Calculated properties

| compound | symmetry | case | theory | remark | result |
|---|---|---|---|---|---|
| NbSi$_{2}$ | P6$_{2}$22, No. 180 | vacancy-mediated Nb self-diffusion, self-diffusion, rich conditions limited only by precipitation of the pure elements or spontaneous vacancies, not by secondary compounds | optB86b-vdW on r2SCAN geometries | the same calculation in r2SCAN missed its lab check; an upper bound; diffusion in real samples may be far faster | E$_{a}$ for diffusion, equilibrium c$_{v}$, Nb-rich 8.21 eV; E$_{a}$ for diffusion, equilibrium c$_{v}$, Si-rich 6.62 eV |
| TiB$_{2}$ | P6/mmm, No. 191 | vacancy-assisted Hf migration, Ti-substitutional, in a pair with V_Ti, rich limits at Δμ$_{i}$ = 0 or zero vacancy formation energy, whichever is reached first, without other compounds | PBEsol on r2SCAN geometries | the same calculation in r2SCAN missed its lab check; may not be converged with the cell's size; diffusion in real samples may be far faster | E$_{a}$ for diffusion, equilibrium c$_{v}$, Ti-rich 12.28 eV; E$_{a}$ for diffusion, equilibrium c$_{v}$, B-rich 8.89 eV |
| NbN | P$\bar{6}$m2, No. 187 | vacancy-assisted In migration, Nb-substitutional, in a pair with V_Nb, rich limits at Δμ$_{i}$ = 0 or zero vacancy formation energy, whichever is reached first, without other compounds | PBEsol on r2SCAN geometries | the same calculation in r2SCAN missed its lab check; diffusion in real samples may be far faster | E$_{a}$ for diffusion, equilibrium c$_{v}$, Nb-rich 6.36 eV; E$_{a}$ for diffusion, equilibrium c$_{v}$, N-rich 3.70 eV |
| Ti3SiC2 | P63/mmc | Li migration by the vacancy mechanism, on Si's site, paired with a vacancy of Si | RPBE on r2SCAN geometries | the same calculation in r2SCAN missed its lab check; diffusion in real samples may be far faster | diffusion activation energy at the equilibrium vacancy concentration, bulk Si reference 2.82 eV |
| PtAl2 | Fm-3m | Pd migration by the vacancy mechanism, on Al's site, paired with a vacancy of Al, rich limits set by the pure elements or spontaneous vacancies, ignoring other compounds | r2SCAN meta-GGA | this method missed its lab check; diffusion in real samples may be far faster | E$_{a}$ for diffusion, equilibrium c$_{v}$, Pt-rich 1.91 eV; E$_{a}$ for diffusion, equilibrium c$_{v}$, Al-rich 3.36 eV |
| WSi$_{2}$ | I4/mmm, No. 139 | vacancy-assisted Sb migration, Si-substitutional, in a pair with V_Si, rich limits at Δμ$_{i}$ = 0 or zero vacancy formation energy, whichever is reached first, without other compounds | PBEsol on r2SCAN geometries | the same calculation in r2SCAN missed its lab check; may not be converged with the cell's size; diffusion in real samples may be far faster | E$_{a}$ for diffusion, equilibrium c$_{v}$, W-rich 1.67 eV; E$_{a}$ for diffusion, equilibrium c$_{v}$, Si-rich 2.34 eV |
| ZrSi$_{2}$ | Cmcm, No. 63 | vacancy-mediated Zr self-diffusion, self-diffusion, c < a < b setting, each rich limit at the elemental reference or where the vacancy formation energy reaches zero, other phases ignored | PBEsol on r2SCAN geometries | the same calculation in r2SCAN missed its lab check; a lower path may be missing; diffusion in real samples may be far faster | E$_{a}$ for diffusion, equilibrium c$_{v}$, Zr-rich 9.06 eV; E$_{a}$ for diffusion, equilibrium c$_{v}$, Si-rich 6.78 eV |
| OsAl | Pm$\bar{3}$m, No. 221 | vacancy-assisted Ti migration, starting pair Ti_Os–V_Os, lowest pair with Ti at Al's site, elemental or spontaneous-vacancy rich limits, no competing compounds | r2SCAN meta-GGA | this method missed its lab check; an upper bound; diffusion in real samples may be far faster | E$_{a}$ for diffusion, equilibrium c$_{v}$, Os-rich 4.07 eV; E$_{a}$ for diffusion, equilibrium c$_{v}$, Al-rich 3.18 eV |
| Ta$_{2}$AlC | P6$_{3}$/mmc, No. 194 | vacancy-assisted Sb migration, replacing aluminum, with an aluminum-site vacancy as its partner | r2SCAN meta-GGA | this method missed its lab check; diffusion in real samples may be far faster | diffusion activation energy at the equilibrium vacancy concentration, bulk Al reference 3.10 eV |
| HfB$_{2}$ | P6/mmm, No. 191 | vacancy-assisted Ni migration, Hf-substitutional, in a pair with V_Hf, rich limits at Δμ$_{i}$ = 0 or zero vacancy formation energy, whichever is reached first, without other compounds | RPBE on r2SCAN geometries | the same calculation in r2SCAN missed its lab check; may not be converged with the cell's size; a lower path may be missing; diffusion in real samples may be far faster | E$_{a}$ for diffusion, equilibrium c$_{v}$, Hf-rich 8.72 eV; E$_{a}$ for diffusion, equilibrium c$_{v}$, B-rich 5.78 eV |
| MoP | P$\bar{6}$m2, No. 187 | vacancy-assisted Ti migration, Mo-substitutional, in a pair with V_Mo, rich limits at Δμ$_{i}$ = 0 or zero vacancy formation energy, whichever is reached first, without other compounds | PBEsol on r2SCAN geometries | the same calculation in r2SCAN missed its lab check; a structure wasn't relaxed in its final electronic state; a saddle isn't fully relaxed; diffusion in real samples may be far faster | E$_{a}$ for diffusion, equilibrium c$_{v}$, Mo-rich 6.55 eV; E$_{a}$ for diffusion, equilibrium c$_{v}$, P-rich 5.03 eV |
| Ti$_{2}$N | P4$_{2}$/mnm, No. 136 | vacancy-assisted Re migration, Ti-substitutional, in a pair with V_Ti, rich limits at Δμ$_{i}$ = 0 or zero vacancy formation energy, whichever is reached first, without other compounds | r2SCAN meta-GGA | this method missed its lab check; diffusion in real samples may be far faster | E$_{a}$ for diffusion, equilibrium c$_{v}$, Ti-rich 7.13 eV; E$_{a}$ for diffusion, equilibrium c$_{v}$, N-rich 4.93 eV |
| Ni$_{2}$Al$_{3}$ | P$\bar{3}$m1, No. 164 | vacancy-assisted Os migration, Ni-substitutional, in a pair with V_Ni, rich limits at Δμ$_{i}$ = 0 or zero vacancy formation energy, whichever is reached first, without other compounds | optB86b-vdW on r2SCAN geometries | the same calculation in r2SCAN missed its lab check; diffusion in real samples may be far faster | E$_{a}$ for diffusion, equilibrium c$_{v}$, Ni-rich 4.71 eV; E$_{a}$ for diffusion, equilibrium c$_{v}$, Al-rich 3.17 eV |
| Zr | P63/mmc | Pd migration by the vacancy mechanism, on Zr's site, paired with a vacancy of Zr | optB86b-vdW on r2SCAN geometries | the same calculation in r2SCAN missed its lab check on differences between solutes | intrinsic diffusion activation energy (equilibrium vacancies) 2.88 eV; E$_{a}$ for diffusion at constant c$_{v}$ 0.71 eV |
| W | Pm$\bar{3}$n, No. 223 | vacancy-assisted Mn migration, replacing tungsten, with a tungsten-site vacancy as its partner | PBEsol on r2SCAN geometries | the same calculation in r2SCAN missed its lab check on differences between solutes | intrinsic diffusion activation energy (equilibrium vacancies) 6.51 eV; E$_{a}$ for diffusion at constant c$_{v}$ 2.76 eV |
| TaC | Fm-3m | Os migration by the vacancy mechanism, on C's site, paired with a vacancy of C, rich limits set by the pure elements or spontaneous vacancies, ignoring other compounds | optB86b-vdW on r2SCAN geometries | the same calculation in r2SCAN missed its lab check; diffusion in real samples may be far faster | E$_{a}$ for diffusion, equilibrium c$_{v}$, Ta-rich 2.53 eV; E$_{a}$ for diffusion, equilibrium c$_{v}$, C-rich 3.13 eV |
| IrSi | Pnma | Ir migration by the vacancy mechanism, self-diffusion, axes b < a < c, rich limits set by the pure elements or spontaneous vacancies, ignoring other compounds | r2SCAN meta-GGA | this method missed its lab check; an upper bound; diffusion in real samples may be far faster | E$_{a}$ for diffusion, equilibrium c$_{v}$, Ir-rich 4.78 eV; E$_{a}$ for diffusion, equilibrium c$_{v}$, Si-rich 3.31 eV |
| ScAl | Pm$\bar{3}$m, No. 221 | vacancy-assisted Au migration, Al-substitutional, in a pair with V_Al, rich limits at Δμ$_{i}$ = 0 or zero vacancy formation energy, whichever is reached first, without other compounds | r2SCAN meta-GGA | this method missed its lab check; the whole cell distorts, so it may depend on the cell's size; an upper bound; diffusion in real samples may be far faster | E$_{a}$ for diffusion, equilibrium c$_{v}$, Sc-rich 3.02 eV; E$_{a}$ for diffusion, equilibrium c$_{v}$, Al-rich 4.00 eV |
| TaN | P-6m2 | Ga migration by the vacancy mechanism, on N's site, paired with a vacancy of N, rich limits set by the pure elements or spontaneous vacancies, ignoring other compounds | r2SCAN meta-GGA | this method missed its lab check; may not be converged with the cell's size; diffusion in real samples may be far faster | E$_{a}$ for diffusion, equilibrium c$_{v}$, Ta-rich 5.91 eV; E$_{a}$ for diffusion, equilibrium c$_{v}$, N-rich 8.56 eV |
| Ti$_{2}$AlC | P6$_{3}$/mmc, No. 194 | vacancy-assisted Pt migration, replacing aluminum, with an aluminum-site vacancy as its partner | r2SCAN meta-GGA | this method missed its lab check; diffusion in real samples may be far faster | diffusion activation energy at the equilibrium vacancy concentration, bulk Al reference 3.71 eV |
| ZrN | Fm$\bar{3}$m, No. 225 | vacancy-assisted Bi migration, N-substitutional, in a pair with V_N, rich limits at Δμ$_{i}$ = 0 or zero vacancy formation energy, whichever is reached first, without other compounds | PBEsol on r2SCAN geometries | the same calculation in r2SCAN missed its lab check; diffusion in real samples may be far faster | E$_{a}$ for diffusion, equilibrium c$_{v}$, Zr-rich 2.91 eV; E$_{a}$ for diffusion, equilibrium c$_{v}$, N-rich 5.89 eV |
| Ir | Fm-3m | Rh migration by the vacancy mechanism, on Ir's site, paired with a vacancy of Ir | optB86b-vdW on r2SCAN geometries | the same calculation in r2SCAN missed its lab check on differences between solutes | intrinsic diffusion activation energy (equilibrium vacancies) 4.31 eV; E$_{a}$ for diffusion at constant c$_{v}$ 2.56 eV |
| IrO$_{2}$ | P4$_{2}$/mnm, No. 136 | vacancy-assisted Pt migration, Ir-substitutional, in a pair with V_Ir, rich limits at Δμ$_{i}$ = 0 or zero vacancy formation energy, whichever is reached first, without other compounds | RPBE on r2SCAN geometries | the same calculation in r2SCAN missed its lab check; a structure wasn't relaxed in its final electronic state; diffusion in real samples may be far faster | E$_{a}$ for diffusion, equilibrium c$_{v}$, Ir-rich 6.20 eV; E$_{a}$ for diffusion, equilibrium c$_{v}$, O-rich 4.37 eV |
| TiSi$_{2}$ | Cmcm, No. 63 | vacancy-mediated Si self-diffusion, self-diffusion, a < c < b setting, each rich limit at the elemental reference or where the vacancy formation energy reaches zero, other phases ignored | RPBE on r2SCAN geometries | the same calculation in r2SCAN missed its lab check; diffusion in real samples may be far faster | E$_{a}$ for diffusion, equilibrium c$_{v}$, Ti-rich 0.79 eV; E$_{a}$ for diffusion, equilibrium c$_{v}$, Si-rich 1.47 eV |
| HfN | Fm$\bar{3}$m, No. 225 | vacancy-assisted Sc migration, Hf-substitutional, in a pair with V_Hf, rich limits at Δμ$_{i}$ = 0 or zero vacancy formation energy, whichever is reached first, without other compounds | RPBE on r2SCAN geometries | the same calculation in r2SCAN missed its lab check; diffusion in real samples may be far faster | E$_{a}$ for diffusion, equilibrium c$_{v}$, Hf-rich 5.13 eV; E$_{a}$ for diffusion, equilibrium c$_{v}$, N-rich 4.36 eV |
| RuSi | Pm$\bar{3}$m, No. 221 | vacancy-assisted Zn migration, Si-substitutional, in a pair with V_Si, rich limits at Δμ$_{i}$ = 0 or zero vacancy formation energy, whichever is reached first, without other compounds | RPBE on r2SCAN geometries | the same calculation in r2SCAN missed its lab check; may not be converged with the cell's size; diffusion in real samples may be far faster | E$_{a}$ for diffusion, equilibrium c$_{v}$, Ru-rich 1.95 eV; E$_{a}$ for diffusion, equilibrium c$_{v}$, Si-rich 2.42 eV |
| RuAl | Pm$\bar{3}$m, No. 221 | vacancy-assisted Cd migration, Al-substitutional, in a pair with V_Al, rich limits at Δμ$_{i}$ = 0 or zero vacancy formation energy, whichever is reached first, without other compounds | PBEsol on r2SCAN geometries | the same calculation in r2SCAN missed its lab check; a structure wasn't relaxed in its final electronic state; an upper bound; the vacancy wasn't relaxed in its final electronic state; diffusion in real samples may be far faster | E$_{a}$ for diffusion, equilibrium c$_{v}$, Ru-rich 5.58 eV; E$_{a}$ for diffusion, equilibrium c$_{v}$, Al-rich 6.84 eV |
| HfC | Fm-3m | Mn migration by the vacancy mechanism, on Hf's site, paired with a vacancy of Hf, rich limits set by the pure elements or spontaneous vacancies, ignoring other compounds | optB86b-vdW on r2SCAN geometries | the same calculation in r2SCAN missed its lab check; a lower path may be missing; diffusion in real samples may be far faster | E$_{a}$ for diffusion, equilibrium c$_{v}$, Hf-rich 12.16 eV; E$_{a}$ for diffusion, equilibrium c$_{v}$, C-rich 10.74 eV |
| TiSi | Pnma, No. 62 | vacancy-assisted Ni migration, Ti-site substitution plus Ti vacancy, b < c < a cell convention, element-rich limits at the elemental phases or spontaneous vacancy onset, ignoring other compounds | PBEsol on r2SCAN geometries | the same calculation in r2SCAN missed its lab check; diffusion in real samples may be far faster | E$_{a}$ for diffusion, equilibrium c$_{v}$, Ti-rich 6.31 eV; E$_{a}$ for diffusion, equilibrium c$_{v}$, Si-rich 4.60 eV |
| Ta2N | P-31m | Na migration by the vacancy mechanism, on Ta's site, paired with a vacancy of Ta, rich limits set by the pure elements or spontaneous vacancies, ignoring other compounds | RPBE on r2SCAN geometries | the same calculation in r2SCAN missed its lab check; diffusion in real samples may be far faster | E$_{a}$ for diffusion, equilibrium c$_{v}$, Ta-rich 5.82 eV; E$_{a}$ for diffusion, equilibrium c$_{v}$, N-rich 4.64 eV |
| Ti$_{2}$CN | I4$_{1}$/amd, No. 141 | vacancy-assisted Au migration, ordered alloy, substitutional on the Ti site, paired with a Ti vacancy | RPBE on r2SCAN geometries | the same calculation in r2SCAN missed its lab check; diffusion in real samples may be far faster | diffusion activation energy at the equilibrium vacancy concentration, bulk Ti reference 7.34 eV |
| Ta$_{2}$C | P$\bar{3}$m1, No. 164 | vacancy-assisted K migration, Ta-substitutional, in a pair with V_Ta, rich limits at Δμ$_{i}$ = 0 or zero vacancy formation energy, whichever is reached first, without other compounds | r2SCAN meta-GGA | this method missed its lab check; diffusion in real samples may be far faster | E$_{a}$ for diffusion, equilibrium c$_{v}$, Ta-rich 7.48 eV; E$_{a}$ for diffusion, equilibrium c$_{v}$, C-rich 6.38 eV |